Q: What does GGA-PBEsol give for a Cr dopant on a Mn site in intermetallic MgMnRh₂ (space group P4/mmm) (1 in every 8 substituted)?
A: The lattice constant a is 4.286 angstrom, the cell parameter along the c axis is 2.987 angstrom, the doped-site bond distance d_avg, averaged over the 8 nearest neighbours is 2.603 angstrom and the atomic volume change ΔΩ/Ω0 is 0.092 %.

Task: estimate the GGA-PBEsol result for an Y dopant on a Sb site (6-fold site) in Sb₄Te₃ (space group R3̄m) (1 in every 16 substituted).
Answer: calculated electronic gap between occupied and empty levels 0.032 eV

Task: estimate the optB88-vdW result for the (110) intermetallic Mg₃Ir₂Ag surface (space group P4/mmm) (6.7 Å thin film).
Answer: near-Fermi-level density of states (DOS, window half-width ≈ 0.2 eV) 0.727 states/eV per atom

Q: What does BEEF-vdW give for intermetallic ScIr₂Co (space group C2/m)?
A: The near-Fermi-level density of states (DOS, window half-width ≈ 0.4 eV) is 1.223 states/eV per atom, the near-EF spin polarization is -22.89 % and the largest atomic spin magnetic moment is 0.735 μ_B.

In the lab, bulk CaCl2 (Pnnm) shows a band gap of 10.5 eV (single crystal, XPS and quantum yield).
Task: estimate the HSE result for the (101) surface of CaCl2 (space group P42/mnm) (3.5 Å film).
Answer: calculated smallest direct gap 5.634 eV

Q: What does HSE give for ordered Ba₀.₇₅Ca₀.₂₅MgPH (space group I4mm)?
A: The cell volume per atom is 21 A^3/atom.

Task: estimate the HSE result for intermetallic ZrFeGa₅ (space group P4/mmm).
Answer: near-Fermi-level density of states (DOS, window half-width ≈ 0.4 eV) 0.283 states/eV per atom

Q: What does GGA-PBEsol give for the chromium silver oxide Cr₃AgO₈ (space group P1̄) (remark: doubtful: it relaxed to a cell whose proportions differ from the given one's by over 8%)?
A: The largest atomic spin magnetic moment is 2.157 μ_B.

Q: What does GGA-PBEsol give for Cl substituting for I (4-fold site) in EuI2 (space group P21/c) (1 in 16)?
A: The substitutional energy is -0.7 eV.

Q: What does HSE give for a (100)-oriented surface of strontium iron rhodium arsenide SrFeRhAs₂ (space group I4̄m2) (6.0 Å thin film)?
A: The calculated energy gap is 0.0 eV.

Task: estimate the GGA-PBEsol result for Ga2BP3 (space group Cm) (remark: without LO-TO splitting).
Answer: highest Γ-point phonon frequency 672 1/cm

Task: estimate the DFT-LDA result for the (101) intermetallic La₅Ag₄Al surface (space group P4/mmm) (11.0 Å thin film) (remark: doubtful: it includes the strain energy of another functional's geometry).
Answer: γ_surf 1.2 J/m²

Task: estimate the HSE result for a neutral Ta vacancy defect in titanium tantalum carbide Ti₈Ta₂C₅ (space group P1̄) (cell size N_atoms = 30).
Answer: near-Fermi-level density of states (DOS, window half-width ≈ 0.4 eV) 0.435 states/eV per atom

Task: estimate the HSE result for Zn2Ga (space group I4/mmm).
Answer: near-Fermi-level density of states (DOS, window half-width ≈ 0.4 eV) 0.226 states/eV per atom

Task: estimate the r2SCAN+rVV10 result for an In dopant on a Ti site (site 1 of 2) in C₆NbSi₃Ti₂ (space group P3m1) (1 in every 6 substituted).
Answer: near-Fermi-level density of states (DOS, window half-width ≈ 0.4 eV) 0.181 states/eV per atom

Experiment gives AlCuSe2 (I-42d) a band gap of 2.7 eV (chalcopyrite, 298 K).
Task: estimate the CAM-B3LYP result for chalcopyrite AlCuSe₂.
Answer: calculated energy gap 5.0 eV

Task: estimate the r2SCAN+D3(BJ)-ATM result for the (101) intermetallic Rh₅AgIn₄ surface (space group P4/mmm) (6.2 Å thin film).
Answer: near-Fermi-level density of states (DOS, window half-width ≈ 0.2 eV) 0.630 states/eV per atom

Q: What does GGA-PBEsol give for Ag₂LiPSe₄ (space group I4̄2m)?
A: The cell volume per atom is 24 A^3/atom.

Task: estimate the N12 result for AuC₈Si₇ (space group Cm) (long dopant–dopant distance).
Answer: calculated maximum bandgap in the neighbourhood of the Fermi energy 0.848 eV and calculated electronic gap between occupied and empty levels 0.000 eV

Q: What does r²SCAN give for the (010) BiGePt₂ surface (space group Pbcm) (10.9 Å thin film)?
A: The near-Fermi-level density of states (DOS, window half-width ≈ 0.2 eV) is 0.470 states/eV per atom.

When PtBiSe (pyrite type) is measured, the band gap is 0 eV (a metal, no gap).
Q: What does BEEF-vdW give for the platinum bismuth selenide PtBiSe (space group Pmn2₁)?
A: The calculated energy gap is 0.0 eV.

Task: estimate the r2SCAN+SOC result for a (110)-oriented surface of tantalum tungsten molybdenum silicide TaWMoSi₆ (space group I4mm) (6.8 Å thin film) (remark: doubtful: it includes the strain energy of another functional's geometry).
Answer: γ_surf 2.3 J/m²

Task: estimate the HSE result for a Hf dopant on a Zn site in ilmenite-type O₃SnZn (space group R3̄) (1 in every 8 substituted).
Answer: lattice constant a 5.342 angstrom, cell parameter along the c axis 14.35 angstrom, doped-site bond distance d_avg, averaged over the 6 nearest neighbours 2.096 angstrom and atomic volume change ΔΩ/Ω0 3.531 %

Task: estimate the SevenNet-0 (machine-learned potential) result for K10PdPtAg2O4 (space group I4/mmm).
Answer: modulus of rigidity (Hill average) 10.23 GPa, Young's modulus E in the Hill approximation 25.93 GPa, maximum zone-centre vibrational frequency of the computational cell 600.3 1/cm, alloy formation enthalpy from the P4/mmm parent compounds K₅PtAgO₂ and K₅PdAgO₂ 0.692 meV atom⁻¹, νH 0.267 and polycrystalline P-wave velocity 3.283 km/s